DFT results

We ran PET-OMat-S (machine-learned potential) on tetragonal Hf5Co4Ge (P4/mmm, tetragonal) and found that its volume is 16.3 Å³ per atom.